Calculated properties

| Crystal | Case | Theory | Remark | Result |
|---|---|---|---|---|
| transition state of the gas-phase oxidative addition Cu(hfac) + SiH2Cl2 → Cu(SiH2Cl)(hfac)Cl | triplet path; hfac: hexafluoroacetylacetonate | ωB97X-D3(BJ) | - | r(Si–Cl) for the bond being broken 3.31 Å; Si-Cl Mayer bond order (breaking bond) 0.07; distance between the Cu and Si atoms of the bond being made 2.84 Å; BO_Mayer(Cu–Si) of the forming bond 0.18; distance between the Cu and Cl atoms of the bond being made 2.13 Å; BO_Mayer(Cu–Cl) of the forming bond 1.00 |
| transition state of the gas-phase ligand metathesis of VCl4 with SiH2I2 yielding VCl3I and SiH2ClI | doublet reaction channel | ωB97X-D3(BJ) | - | distance between the Si and Cl atoms of the bond being made 2.28 Å; BO_Mayer(Si–Cl) of the forming bond 0.72 |
| transition state of the gas-phase ligand metathesis of TaHCl4 with SiH4 yielding TaH2Cl3 and SiH3Cl | on the singlet potential energy surface | ωB97X-D3(BJ) | - | distance between the Si and Cl atoms of the bond being made 2.31 Å; BO_Mayer(Si–Cl) of the forming bond 0.65 |
| transition structure for gas-phase silyl-group transfer between SnCl2 and Si2Cl6 to form Sn(SiCl3)Cl and SiCl4 | on the singlet potential energy surface | ωB97X-D3(BJ) | - | distance between the Si and Cl atoms of the bond being made 2.10 Å; BO_Mayer(Si–Cl) of the forming bond 0.99 |
| transition state of the gas-phase ligand metathesis of InH2Cl with SiH4 yielding InH3 and SiH3Cl | on the singlet potential energy surface | ωB97X-D3(BJ) | - | distance between the Si and Cl atoms of the bond being made 2.35 Å; BO_Mayer(Si–Cl) of the forming bond 0.66 |
| homogeneous gas reaction RuOF4 + SiH2Cl2 → Ru(SiH2ClO)ClF4 (addition route) | - | ωB97X-D3(BJ) | spin-contaminated; a species has a lower, rearranged form | Si···Cl distance for the cleaved bond in the product 3.50 Å; Si-Cl Mayer BO (cleaved bond, product) 0.00; length of the new ruthenium–chlorine bond in the reaction product 2.42 Å; Mayer bond index for the Ru-Cl bond formed in the product 0.63; length of the new silicon–oxygen bond in the reaction product 1.61 Å; Mayer bond index for the Si-O bond formed in the product 1.22 |
| the first transition state in the aqueous cleavage of the Si-Cl bond of Si(SiH3)3-Cl (a cluster model of silicon after a halogen's etch) by acid hydrolysis with H3O⁺ | 4 further explicit waters, etchant at 1 mol/L, associative path; at this point: Si-O forms | B3LYP-D4/C-PCM | - | Si(central)–Cl(leaving) bond length 2.250 Å; imaginary frequency magnitude 64 cm^-1; internuclear distance of the nascent Si–O bond 2.399 Å; attack angle relative to the bond to the leaving group 177 degrees |
| the reactant complex of the gas-phase ligand exchange RhCl3 + SiH2Cl2 → RhHCl2 + SiHCl3 | singlet | ωB97X-D3(BJ) | - | distance between the Si and Cl atoms that become bonded in the reaction 3.04 Å; Mayer bond index of the Si-Cl bond that the reaction creates 0.07 |